Calculated properties

Within HSE, an As monovacancy near the interface of Al2O3-capped, Ga-terminated GaAs(001) (site 1.7 Å inside GaAs from interface 1, where the upper (001) face of GaAs, terminated by cations, meets Al2O3, with 4 Ga nearest neighbours) (remark: one site in one model; a metastable level; the defect moves or rebonds away from this site; this method missed its lab check) is found to have a -2/-3 trap level above the GaAs valence band edge of 0.60 eV, an E_CBM(GaAs) − ε(-2/-3) of 0.65 eV, a (-2/-3) charge transition level above the VBM of amorphous Al2O3 of 3.36 eV and a separation between the amorphous Al2O3 conduction-band edge and the -2/-3 trap level, EC − Et of 2.08 eV.